Computed values

crystal	space group	method	net magnetization [μB per atom]
Na3LiAl4Te8	No. 81	DFT (r2SCAN)	0.00